Simulation summary

DFT-r2SCAN gives Al-site Cu (CuAl) in AlAs (q = -2) a distance between Cu and its 4 nearest As neighbours of 2.39 Å and a force constant k of the Cu–As stretch (4 nearest As atoms) of 3.8 eV/Å².